First-principles data

Q: What does LDA give for lithium at the cadmium position in CdZn7S8 (space group P3m1, No. 156) (1 in 4) (remark: doubtful: the moment doesn't fit the electron count, so bands are partly filled on this k-mesh)?
A: The total spin moment per cell is 0.555 μB and the maximum site-projected spin moment is 0.101 μB.

Task: estimate the PET-OMat-S (machine-learned potential) result for the neutral cadmium vacancy in CdZn2S3 (space group P3m1, No. 156) (24-atom cell, from the pure elements).
Answer: defect formation energy 3.59 eV

Q: What does PBE give for neutral hydrogen in an interstitial position in Tc2Al (space group I4/mmm, No. 139) (27-atom cell, Al-rich) (remark: doubtful: it includes the strain energy of another functional's geometry)?
A: The defect formation energy is 0.74 eV.

Q: What does PBE+D3(BJ) give for iodine at the selenium position in WSeTe (space group P-6m2, No. 187) (1 in 8)?
A: The a-axis length is 3.398 Å, the c-axis lattice parameter is 13.36 Å, the doped-site bond distance d_avg, averaged over the 3 nearest neighbours is 2.790 Å and the ΔV/V (per-atom volumes) is 1.877 %.